First-principles data

compound	system	method	remark	calculated mean energy of the lowest impurity band in the gap (above the valence band edge) [eV]	calculated bottom of the lowest impurity band in the gap (above the valence band edge) [eV]	calculated top of the lowest impurity band in the gap (above the valence band edge) [eV]	filling of the lowest impurity band in the gap [%]	share on Se of the lowest impurity band in the gap [%]	share on Se's neighbors of the lowest impurity band in the gap [%]
selenium-doped SnO2 (space group P42/mnm) with 2.08% of the oxygen substituted (1.1×10²¹ dopant atoms/cm³)	periodic array of neutral dopants, at the undoped r2SCAN lattice, site symmetry m, no spin-orbit coupling	LAK on r²SCAN geometries	not checked against measurements; another form is close in energy, and other methods may prefer it	0.23	0.17	0.31	100	23	10